Simulation summary

Crystal & Symmetry & Case & Method & Remark & Result \\
\hline
TaNbWMo3 & P21/m & (001) surface, 8.5 Å film & r2SCAN+SOC & - & work function 4.08 eV \\
Na2Sb2SeS3 & Pm & - & LAK & - & onset of strong absorption (10 per μm) 2.375 eV; reflectance at 589 nm 32.04 %; refractive index at 589 nm 3.600; extinction coefficient at 589 nm 0.172; refractive index at 193 nm 1.323; extinction coefficient at 193 nm 1.970 \\
trigonal nickel monoaluminide (11$\bar{2}$0) surface & P3m1, no. 156 & 6.8 Å film & PBEsol & - & density of states within about 0.2 eV of the Fermi level 0.676 states/eV per atom \\
cubic Rb$_3$CrH$_6$ (110) surface & Fm$\bar{3}$m, no. 225 & 12.3 Å film & r2SCAN+rVV10 & - & net moment 0.30 μB/atom \\
rhombohedral BaSrZnAl (11$\bar{2}$0) surface & R3m, no. 160 & 6.7 Å film & HSE12 & - & work function 2.88 eV \\
hexagonal TaNb$_2$WS$_8$ & P$\bar{6}$m2, no. 187 & Se$_{S}$ (site 3 of 4), 1 in 32 & HSE06+D3(BJ) & doubtful: the cell isn't fully relaxed & density of states within about 0.4 eV of the Fermi level 0.359 states/eV per atom \\
trigonal MgHg$_2$ZnTe$_4$ & P3m1, no. 156 & Ag$_{Zn}$, 1 in 4 & HSE06 & doubtful: it includes the strain energy of another functional's geometry & substitution energy 1.36 eV \\
tetragonal CaTiIr$_2$Ge & I$\bar{4}$m2, no. 119 & neutral Ti$_{Ca}$, 25-atom cell & MS0 & - & density of states within about 0.4 eV of the Fermi level 0.630 states/eV per atom \\
tetragonal HfZrTi$_6$Mn$_4$ & I4/mmm, no. 139 & - & HSE06 & - & bulk modulus 144 GPa \\
orthorhombic Ba$_2$CuO$_3$ (100) surface & Immm, no. 71 & 5.6 Å film & MS-PBEl & doubtful & density of states within about 0.2 eV of the Fermi level 0.318 states/eV per atom \\
rhombohedral Y$_3$Mn$_3$S$_8$ & R$\bar{3}$m, no. 166 & neutral V$_{Mn}$ (4-fold site), 28-atom cell & HSE06 & not the ground state & density of states within about 0.4 eV of the Fermi level 0.126 states/eV per atom; spin polarisation near the Fermi level 95.11 %; net spin moment of the cell 21 μB; largest spin moment on one atom 4.364 μB \\
SnGe2Si4 & C2 & B substituting for Si (site 2 of 8), 1 in 16 & r2SCAN & - & calculated gap between filled and empty levels 0.000 eV \\
CaInBr$_3$ & - & thin film exposing the (010) face, about 14 Å thick & HSE06 & - & calculated band gap 3.41 eV \\
tetragonal Ga$_5$PAs$_4$ & I$\bar{4}$m2, no. 119 & - & r2SCAN+D3(BJ) & - & mean electron mass 0.07 m_e \\
cubic Ra$_2$ZrSnO$_6$ & Fm$\bar{3}$m, no. 225 & K$_{Ra}$, 1 in 8 & TASK & doubtful & net spin moment of the cell 1 μB \\
Ta$_2$W$_9$Mo & - & thin film exposing the (10$\bar{1}$0) face, about 8 Å thick ({211} on the underlying cubic axes), with Re for the outermost W & PBEsol & - & mean distance to the nearest neighbour 2.575 Å; height between the outermost atoms 6.337 Å; distance from a replaced site to the nearest atom of the rest of the film 2.499 Å \\
orthorhombic tantalum pentoxide & Pmmn, no. 59 & Rh$_{Ta}$, 25% Rh & HSE06 & doubtful & net spin moment of the cell 2 μB; largest spin moment on one atom 0.785 μB \\
monoclinic ScTi$_7$Mo$_2$Al$_6$ & C2, no. 5 & - & PET-OMAD-S (machine-learned potential) & - & energy of formation -0.34 eV/atom \\
rhombohedral Pd$_3$AuSn$_2$Sb$_6$ (0001) surface & R$\bar{3}$, no. 148 & 3.8 Å film & PBEsol & - & work function 4.59 eV \\
tetragonal MgAu$_2$Sn & P4/mmm, no. 123 & In$_{Au}$, 1 in 16 & SCAN & doubtful: it includes the strain energy of another functional's geometry & substitution energy 0.73 eV \\
orthorhombic Ti$_3$CrN$_4$ & Cmmm, no. 65 & - & r2SCAN & - & net moment 0.22 μB/atom \\
orthorhombic Hf$_2$TiCu$_3$Ga$_3$ & Amm2, no. 38 & - & r2SCAN+SOC & - & volume 15.3 Å³/atom \\
monoclinic BaZrSiO$_5$ & C2/c, no. 15 & - & r2SCAN & - & lattice constant a 7.048 Å; lattice constant b 9.433 Å; lattice constant c 7.565 Å \\
TiAu2Al & P4/mmm & (110) surface, 4.3 Å film & MS0 & - & work function 4.46 eV \\
orthorhombic Co$_4$GaAl$_3$ & Pmmm, no. 47 & Ge$_{Al}$ (site 2 of 2), 1 in 12 & HSE06 & - & density of states within about 0.4 eV of the Fermi level 0.360 states/eV per atom \\
delafossite copper aluminum oxide & R$\bar{3}$m, no. 166 & Ir$_{Cu}$, 1 in 16 & r2SCAN & - & lattice constant a 2.844 Å; lattice constant c 17.04 Å; mean distance from the doped site to its 2 nearest neighbours 1.974 Å; change in volume per atom 0.544 % \\
tetragonal Sr$_2$InAu$_3$Ge$_4$ & P$\bar{4}$m2, no. 115 & - & HSE06 & - & calculated band gap 0.00 eV \\
tetragonal Ca$_5$Ge$_3$ & I4/mcm, no. 140 & - & optB88-vdW & doubtful: the average over energy may be far from the value at the Fermi level itself, and can even change the other way & density of states within about 0.4 eV of the Fermi level 0.533 states/eV per atom \\
monoclinic AgInSe$_2$O$_8$ & C2/m, no. 12 & - & PBEsol & - & energy of formation -0.78 eV/atom \\
Zr6NbMoC8 & C2/m & neutral C vacancy (site 2 of 4), 48-atom cell, from the pure elements & r2SCAN+SOC & doubtful: it includes the strain energy of another functional's geometry & defect formation energy 0.97 eV \\
hexagonal Ba$_2$PtCuSb$_2$ & P$\bar{6}$m2, no. 187 & neutral C$_{i}$, 24-atom cell & r2SCAN & - & largest shift of a host atom 0.871 Å \\
Ta5Pt & C2/m & (100) surface, 4.8 Å film & HISS & doubtful: it includes the strain energy of another functional's geometry & surface energy 3.77 J/m2 \\